First-principles data

DFT (r2SCAN) predicts that MgLiSCl in Pmn21, orthorhombic has a static dielectric constant of 5.5.
DFT (r2SCAN) predicts that Ga2ZnO4 spinel has a static dielectric constant of 10.5. Experimentally, it has a static permittivity of 9.8 (spinel, at 9 GHz, depends on ceramic density).
r2SCAN+D4 predicts that montroydite (HgO) in Pnma, orthorhombic has a static dielectric constant of 10.0. Measurements on it find a static permittivity of 9.4 (yellow, 298 K, at 100 kHz).
r2SCAN+rVV10 predicts that Li2Si4O9 in R3, rhombohedral has a static dielectric constant of 4.0.
DFT (r2SCAN) predicts that TiCa2Si3O10 in P-1, triclinic has a static dielectric constant of 12.9.
r2SCAN+rVV10 predicts that Pb2LiRbTe3 in R3m, rhombohedral has a static dielectric constant of 24.2.
r2SCAN+rVV10 gives VBa2N3 in Cmce, orthorhombic a static dielectric constant of 20.2.
r2SCAN+rVV10 predicts that CaNb2O6 in C2/m has a static dielectric constant of 14.8. Measurements on CaNb2O6 (Pbcn) find a static permittivity of 22.8 (298 K, component 11, at 5-500 kHz).